{"formula": "Zr monomer on Au(111)", "xc": "r2SCAN+rVV10", "dTS(ad–Au), shortest, lowest-barrier hop [Å]": 2.54, "saddle-point height over the outermost atom of the clean surface, lowest-energy hopping path [Å]": 1.73, "Bader charge at the saddle point for the most favorable hop [e]": 1.58, "abs(μ_spin) on the adatom (Hirshfeld, easiest-hop saddle) [μ_B]": 0.35}
{"formula": "clean AlN (11-20) facet", "case": "reaction Mg(C5H5)2(g) → MgC5H5* + C5H5* (dissociative adsorption; MgC5H5 goes to the N atom and C5H5 to the Al atom) at two top atoms that face each other across a trough (bare Al and bare N), surface cell area 1.07 nm²", "xc": "RPBE//r2SCAN+rVV10", "remark": "not checked against measurements; crowded by its periodic images", "adsorption energy before reaction (negative if bound) [eV]": -0.22}
{"formula": "Hf", "sg": "P63/mmc", "case": "interstitial C, under 1 bar each of CH4 and H2, if no compound forms", "xc": "r2SCAN+rVV10 on rescaled r2SCAN geometries", "remark": "the same calculation in r2SCAN missed its lab check on heats of solution; beyond the dilute limit, so only a formal value", "log10 of the carbon solubility (atoms per host atom) at 100 °C": 23.1, "log10 of the carbon solubility (atoms per host atom) at 400 °C": 15.1, "log10 of the carbon solubility (atoms per host atom) at 800 °C": 11.7}
{"formula": "hexagonal La2O3", "sg": "P-3m1", "case": "Hf on La's site next to interstitial H, charge 0, at a 4-fold site of O, Cs symmetry, local vibrational mode: the 4th highest of 5, mostly of atoms other than the defect's H", "xc": "r2SCAN", "normalized kinetic energy distribution (KED) weight in the mode for a neighboring O atom 2.65 Å away from the defect's H": 0.29, "mode kinetic energy fraction on the top contributor of 3 nearby O atoms": 0.09, "normalized kinetic energy distribution (KED) weight of the O atom contributing 2nd most to the mode out of 3 nearby": 0.09, "squared amplitude of the normalized mass-weighted eigenvector on a nearby O atom (3rd largest value among 3 such atoms)": 0.09}
{"formula": "Si-O cleavage by aqueous H2F3⁻ etchant in a Si(OH)3-OB(OH)2 cluster model of BSG (borosilicate glass)", "case": "plus 3 explicit H2O, etchant conc. 1 M, proceeding associatively", "xc": "ωB97M-V/SMD//B3LYP-D4", "remark": "this method missed its lab check", "gas-phase electronic contribution to the activation free energy at 25 °C [kJ/mol]": -122.6, "implicit-solvent correction to the activation free energy at 25 °C [kJ/mol]": 82.8, "zero-point vibrational energy (ZPVE) contribution to the Gibbs energy of activation at 25 °C [kJ/mol]": 16.3, "thermal enthalpy term in the activation free energy at 25 °C [kJ/mol]": -2.9, "entropy term (-TΔS) of the free energy barrier at 25 °C [kJ/mol]": 60.7}
{"formula": "6-atom Sn nanocluster on a single-layer 1T-HfS2 nanosheet", "case": "lowest-energy 3D or upright configuration", "xc": "r2SCAN+rVV10", "minimum intra-cluster Sn-Sn bond length [Å]": 2.89, "distance to the nearest surface S atom [Å]": 3.31, "Q_Bader of the cluster [e]": 0.22, "net Hirshfeld spin moment of the cluster [μ_B]": 0.0, "cluster–support adhesion energy, E_adh (gas-phase cluster fixed in the adsorbed geometry as reference, positive for binding) [eV]": 0.63}
{"formula": "gaseous YCl3(NH3)", "case": "name: amminetrichloroyttrium", "xc": "binary-encounter-Bethe (BEB) theory on G0W0 levels//ωB97X-D3(BJ)", "remark": "not checked against measurements", "total electron ionization cross section at 12 eV [Å²]": 0.413, "total electron ionization cross section at 15 eV [Å²]": 3.38, "total electron ionization cross section at 20 eV [Å²]": 7.67, "total electron ionization cross section at 30 eV [Å²]": 13.2, "total electron ionization cross section at 50 eV [Å²]": 17.4, "total electron ionization cross section at 70 eV [Å²]": 18.0}
{"formula": "β-gallium sesquioxide", "case": "potassium substituting for gallium (KGa), octahedral Ga site, -2 charge state", "xc": "r2SCAN", "distance from K to each of its 5th through 6th closest O neighbors [Å]": 2.49, "K–O stretching force constant for the 5th to 6th nearest O atoms [eV/Å²]": 2.9}
{"formula": "Pca2₁ Hf0.5Zr0.5O2 with Y on 9.38% and V on 9.38% of the cation sites", "case": "cell and ions relaxed to zero stress, single Hf13Zr13Y3V3O64 SQS cell, single-domain state, 1 along the long axis, 3 along P measured from the fluorite phase", "xc": "HSE06", "remark": "not checked against measurements; the polar phase is strongly distorted; uncertain, as one strain is very soft; functionals disagree widely", "d33 [pm/V]": -3.4}
{"formula": "clean InP(110)", "case": "etch step SF6(g) → 2 F (each on 1 In) + SF4 (near the surface, with no covalent bond to it) (SF6 breaking its S-F bond), surface unit cell of 1.47 nm²", "xc": "transition-state theory on RPBE//r2SCAN+rVV10", "remark": "not checked against measurements; a spin crossing wasn't calculated", "base-10 logarithm of the forward rate per unoccupied site in s⁻¹, from the gas at 1 Torr, 25 °C": -8.9, "base-10 logarithm of the forward rate per unoccupied site in s⁻¹, from the gas at 1 Torr, 250 °C": -3.3, "base-10 logarithm of the forward rate per unoccupied site in s⁻¹, from the gas at 1 Torr, 600 °C": 0.0}
{"formula": "elemental silicon-I", "case": "tellurium-antimony pair (TeSi–SbSi), charge 0, spin 1/2, about C3v symmetry, nucleus: Te with 3 Si at 2.56 to 2.57 Å and 1 Sb at 3.25 Å, part of the defect, 2.56 Å from the atom with the most spin", "xc": "HSE06", "remark": "the cell is far too small for this state; the isotropic part lacks core polarization; in a test radical the isotropic part was over 25% off the all-electron value", "isotropic ¹²⁵Te hyperfine coupling a [MHz]": -1984, "anisotropic ¹²⁵Te hyperfine constant b (A∥ = a + 2b) [MHz]": -47.5}
{"formula": "a free-standing (111) film of 5 cation layers cut from non-polar orthorhombic (Pbcn) HfO2", "case": "indexed on a 4.9 × 5.7 × 5.2 Å cell, at -3% biaxial strain, bare", "xc": "one-shot HSE06 on r2SCAN+rVV10 orbitals and geometries", "remark": "this method missed its lab check; it may have no barrier to the lower form; only metastable; the k-mesh can miss a band edge", "depth of the bulk valence band maximum below the higher of the two surface vacuum levels [eV]": 8.77, "bulk-based ionization potential (IP) of the surface with lower E_vac [eV]": 8.03}
{"formula": "Mo((CH3)3CN)2(CH3NCH2)(N(CH3)2) adsorbed on Mo/Si-terminated tetragonal MoSi2(110)", "xc": "rev-vdW-DF2", "net Bader charge of the adsorbate [e]": -0.78, "ΔΦ_ads at an area of 1.61 nm² per adsorbate [eV]": -0.76, "highest unscaled harmonic adsorbate frequency ω_max [1/cm]": 3060}
{"formula": "bond-breaking step HCOOH* → CHOH* + oxygen adatom on ruthenium (0001) with a preadsorbed CH3 density of 5.9 nm⁻²", "case": "1.02 nm² surface supercell", "xc": "RPBE//rev-vdW-DF2", "remark": "an adsorbed state may be short-lived", "Ea,rev (from separately adsorbed products) [eV]": 0.92}
{"formula": "corundum (aluminum(III) oxide)", "case": "lanthanum-chlorine pair (LaAl–ClO), charge 0, spin 1/2, about C1 symmetry, nucleus: Al with 5 O at 1.79 to 1.95 Å and 1 Cl at 2.25 Å, 3.4 Å from the atom with the most spin", "xc": "HSE06", "remark": "this charge is never the stable one", "Voronoi atomic spin population ρ [electrons]": 0.013, "s-projected spin magnetization within the atom's PAW sphere [electrons]": 0.006, "Np↑ − Np↓ in the atom's PAW sphere [electrons]": 0.003, "d contribution to the site's PAW-sphere spin magnetisation [electrons]": 0.001}
{"formula": "gas-phase dissociation PtHMe(cod) → PtHMe + cod", "case": "cod: 1,5-cyclooctadiene", "xc": "ωB97M-V//ωB97X-D3(BJ)", "remark": "not checked against measurements", "energy required to break the bond at T = 0 K [eV]": 2.59}